Simulation summary

Formula  Space group  System  Method  Remark  Result  measured
W₂MoAl₂Si₄  C222  -  DFT-r2SCAN  -  ρ_calc 8.36 g/cm^3; signed distance to the hull of all other phases (positive above) 6 meV per atom; E_coh 5.60 eV/atom; DOS at the Fermi level 0.37 per eV per atom  -
NaSnCl₃  R3c  -  r2SCAN+rVV10  -  lowest zone-centre optical mode frequency 47 cm⁻¹; maximum phonon frequency ω_max at Γ (with NAC) 260 cm⁻¹; mean wavenumber of the polar vibrational modes 102 cm⁻¹  -
NaPb2Mg2V3O12  I41/acd  -  r2SCAN+U  -  shear modulus G 48 GPa; Young modulus 124 GPa  -
ZnAs₂Cl₂  R3̄m  -  r2SCAN with the gap of HSE06, with independent particles  -  thin-film extinction coefficient (k) at λ = 193 nm 1.26; film refractive index at 193 nm 2.16  -
TaIrGe(331) surface  F4̄3m  -  r2SCAN+rVV10  may be polar  surface formation energy 2.80 J/m²  -
Ge₁₁Si₃Se₂₀S₈  P222  -  HSEsol, of the electrons alone, at long wavelengths  -  refraction index 1.907; Δn 0.526  -
Li₈AlN  P3m1  -  DFT-r2SCAN  -  ρ_calc 0.87 g/cm^3; signed distance to the hull of all other phases (positive above) 49 meV per atom; E_coh 2.38 eV/atom; DOS at the Fermi level 0.38 per eV per atom  -
KBa₂CrNbReO₉  P6₃/mmc  -  DFT-r2SCAN  -  enthalpy of formation -2.63 eV/atom  -
FeCoSi₂  P2₁/m  -  r2SCAN+DMFT at 600 K with a fixed double counting, paramagnetic, from the conductivity under 0.5 eV  -  DMFT plasma frequency from the optical conductivity below 0.5 eV 2.44 eV  -
K2SnNb3O9  Pmm2  -  DFT-r2SCAN  -  K0 148 GPa  -
Cd3Se2S  Cc  -  r2SCAN+rVV10  -  net magnetization 0.00 μB/atom  -
CuZnAuSiTe₄  I4̄  temperature: 300  Boltzmann equation in r2SCAN  -  isotropic average of the lattice thermal conductivity tensor at 300 K (Boltzmann transport, r2SCAN meta-GGA) 1.42 W m⁻¹ K⁻¹; minimum over directions of the lattice thermal conductivity κl at 300 K from r2SCAN Boltzmann transport 1.19 W m⁻¹ K⁻¹; ratio of maximum to minimum directional lattice thermal conductivity at 300 K from the Boltzmann transport equation with the r2SCAN functional 1.29; ⟨Γ/ω⟩ (phonon BTE, r2SCAN, 300 K) 4.13 %; Wigner coherence term as a fraction of the total lattice thermal conductivity at 300 K (r2SCAN, Boltzmann transport) 7.23 %  -
CsIrTaO₆  Imma  -  DFT-HSE06  -  calculated Eg 1.41 eV  -
HfZrOs₂(331) surface  Fm3̄m  -  DFT-r2SCAN  -  WF 3.92 eV  -
Ge₂SbTe₂  R3m  -  r2SCAN+rVV10  -  calculated Eg 0.24 eV  -
LiAg3  Pm-3m  spin-orbit: if heavy  phonons alone in r2SCAN, at 300 K  -  intrinsic (phonon-limited) resistivity ρe-ph at T = 300 K (r²SCAN plus SOC correction, if any) 3.24 μΩ-cm; electron MFP at 300 K (r²SCAN, incl. SOC correction if any) 28.2 nm  -
ScZrN₂  P4/nmm  -  DFT-r2SCAN  -  net magnetization 0.00 μB/atom  -
B3 MgSe  -  -  r2SCAN+rVV10  -  ρ_calc 3.29 g/cm^3; signed distance to the hull of all other phases (positive above) 24 meV per atom; E_coh 3.71 eV/atom  MgSe (phase not stated): cohesive energy = 662 kJ/mol (heats of formation); MgSe (rock salt, Fm-3m): density = 4.2 g/cm³
Mn₂Fe₂Al₂Si₅  P4̄c2  -  DFT-HSE06  -  calculated Eg^dir 0.65 eV  -
Cu₂AuTaTe₄  P4̄2m  -  r2SCAN+rVV10  -  V/N 27.0 A^3/atom  -
CaSb₂Te₄  R3̄m  -  DFT-HSE06  -  calculated Eg 0.87 eV  -
Fe₈NiPd₃(112) surface  P4/mmm  -  DFT-r2SCAN  -  surface formation energy 2.07 J/m²  -
Sc2PtZn  Fm-3m  spin-orbit: if heavy  the Boltzmann equation for a metal (on r2SCAN's electron-phonon coupling, with PBEsol's spin-orbit correction)  -  intrinsic (phonon-limited) resistivity ρe-ph at T = 300 K (r²SCAN plus SOC correction, if any) 33.76 μΩ-cm; minimum over directions of the phonon-limited resistivity ρ at 300 K (r2SCAN, with SOC correction if any) 33.76 μΩ-cm; ratio of worst-direction to best-direction resistivity in r2SCAN, after any SOC correction 1.00; electron MFP at 300 K (r²SCAN, incl. SOC correction if any) 4.6 nm; electron mean free time in the Drude model at 300 K 8.5 fs; line resistivity at 8 nm linewidth and 300 K (square cross-section, r2SCAN with any spin-orbit coupling correction) 46.2 μΩ-cm  -
Mg₂B₂O  R3̄m  -  DFT-r2SCAN  -  V/N 9.5 A^3/atom  -
ScZr₇Ru  R3  -  DFT-r2SCAN  -  ρ_calc 6.56 g/cm^3; signed distance to the hull of all other phases (positive above) 47 meV per atom; E_coh 5.69 eV/atom; DOS at the Fermi level 1.19 per eV per atom  -
Fe₇Ga₁₂Al₁₂  Pm3̄  -  DFT-r2SCAN  -  net magnetization 0.00 μB/atom  -
HfTi2O6  Pbcn  (010) surface  DFT-r2SCAN  -  surface formation energy 1.19 J/m²  -
Ho6MgFeNi8Sb8  F-43m  -  DFT-r2SCAN  -  shear modulus G 57 GPa; Young modulus 143 GPa  -
AlCrO2(OH)2  Pm  -  r2SCAN+U  -  enthalpy of formation -2.23 eV/atom  -
CuCdAuSiTe₄  Pc  -  HSE06+D3  -  enthalpy of formation -0.16 eV/atom  -
Hg2TeF5  Cm  -  r2SCAN, from the optical spectrum  -  plasma frequency of the conduction electrons 3.34 eV  -
CuAl₆Ge₂  P6̄2m  -  DFT-r2SCAN  -  calculated Eg 0.00 eV  -